First-principles data

The recoil ejection of HfBr from the surface of monoclinic HfO2(-111), initially bare, with O replaced by 2 Br at 3.1 per nm² (HfBr with its bridging ligands kicked collectively along the outward normal, 4 Hf–O + 1 Hf–Br + 1 Br–Hf bonds to the surface, Hf depth 2.50 Å below the top atom, cell area 1.31 nm², 0 K) was studied in r2SCAN molecular dynamics (remark: not checked against measurements), where its estimated outward kinetic energy Ek retained by HfBrO2 after ejection by a recoil of 27.44 eV equals 2.63 eV.